First-principles data

perovskite CaHfO3, (110) film at 0% biaxial strain, space group P-1 by r2SCAN+rVV10 (remark: not checked against measurements) → mean bond distance around Ca 2.441 Å, shortest nearest-neighbour bond length at Ca sites 2.325 Å, CN_eff(Ca) 6.4, maximum calcium offset with respect to its site in the ideal structure 0.28 Å, mean bond distance around Hf 2.078 Å, shortest nearest-neighbour bond length at Hf sites 2.073 Å
perovskite CaTiO3, (001) film clamped to the lattice of SrRuO3, space group Pmn21 by r2SCAN+rVV10 (remark: not checked against measurements) → mean bond distance around Ca 2.490 Å, shortest nearest-neighbour bond length at Ca sites 2.303 Å, CN_eff(Ca) 7.6, maximum calcium offset with respect to its site in the ideal structure 0.28 Å, mean bond distance around Ti 1.942 Å, shortest nearest-neighbour bond length at Ti sites 1.874 Å
perovskite-phase CaTiO3, (001) film at +1% biaxial strain, space group P1 by r2SCAN+rVV10 (remark: not checked against measurements) → mean bond distance around Ca 2.476 Å, shortest nearest-neighbour bond length at Ca sites 2.322 Å, CN_eff(Ca) 7.7, maximum calcium offset with respect to its site in the ideal structure 0.27 Å, mean bond distance around Ti 1.956 Å, shortest nearest-neighbour bond length at Ti sites 1.905 Å
defective TiO2 (structure type α-PbO2) with 1 O missing and 1 Ti substituted by Ca in 8 f.u., lowest arrangement found, stress-free, space group P1 by r2SCAN+rVV10 (remark: not checked against measurements; the α-PbO2-type cell is partly reconstructed; the α-PbO2-type cell's phonons weren't tested) → mean bond distance around Ca 2.374 Å, CN_eff(Ca) 6.3, mean bond distance around Ti 1.925 Å, CN_eff(Ti) 5.2
Ruddlesden-Popper Ca3Ti2O7, stress-free, space group Cmc21 by r2SCAN+rVV10 (remark: not checked against measurements) → mean bond distance around Ca 2.419 Å, shortest nearest-neighbour bond length at Ca sites 2.272 Å, CN_eff(Ca) 6.6, maximum calcium offset with respect to its site in the ideal structure 0.25 Å, mean bond distance around Ti 1.951 Å, shortest nearest-neighbour bond length at Ti sites 1.921 Å
8-formula-unit CaTiO3 perovskite supercell with 2 Zr substituted for Ti, one quasi-random cell, stress-free, space group P21 by r2SCAN+rVV10 (remark: not checked against measurements; functionals give different space groups) → mean bond distance around Ca 2.453 Å, shortest nearest-neighbour bond length at Ca sites 2.287 Å, CN_eff(Ca) 7.2, maximum calcium offset with respect to its site in the ideal structure 0.32 Å, mean bond distance around Zr 2.069 Å, shortest nearest-neighbour bond length at Zr sites 2.045 Å
8-formula-unit SrTiO3 perovskite supercell with 2 Ca substituted for Sr, one quasi-random cell, stress-free, space group Pmm2 by r2SCAN+rVV10 (remark: not checked against measurements) → mean bond distance around Ca 2.587 Å, shortest nearest-neighbour bond length at Ca sites 2.411 Å, CN_eff(Ca) 9.1, maximum calcium offset with respect to its site in the ideal structure 0.26 Å, mean bond distance around Sr 2.698 Å, shortest nearest-neighbour bond length at Sr sites 2.509 Å
perovskite CaTiO3 with 2 Sc substituting for Ti and 1 O vacancy per 8 formula units, lowest arrangement found, stress-free, space group P1 by r2SCAN+rVV10 (remark: not checked against measurements) → mean bond distance around Ca 2.451 Å, shortest nearest-neighbour bond length at Ca sites 2.267 Å, CN_eff(Ca) 7, maximum calcium offset with respect to its site in the ideal structure 0.36 Å, mean bond distance around Sc 2.085 Å, shortest nearest-neighbour bond length at Sc sites 2.020 Å
perovskite CaTiO3 with 1 substitutional Ga_Ti and 1 interstitial H in 8 formula units, lowest arrangement found, stress-free, space group P1 by r2SCAN+rVV10 (remark: not checked against measurements) → mean bond distance around Ca 2.455 Å, shortest nearest-neighbour bond length at Ca sites 2.308 Å, CN_eff(Ca) 7.6, maximum calcium offset with respect to its site in the ideal structure 0.37 Å, mean bond distance around Ti 1.951 Å, shortest nearest-neighbour bond length at Ti sites 1.812 Å
Ruddlesden-Popper Ca2TiO4, (001) film at +2% biaxial strain, space group P42/ncm by r2SCAN+rVV10 (remark: not checked against measurements) → mean bond distance around Ca 2.432 Å, shortest nearest-neighbour bond length at Ca sites 2.236 Å, CN_eff(Ca) 6.4, maximum calcium offset with respect to its site in the ideal structure 0.14 Å, mean bond distance around Ti 1.952 Å, shortest nearest-neighbour bond length at Ti sites 1.939 Å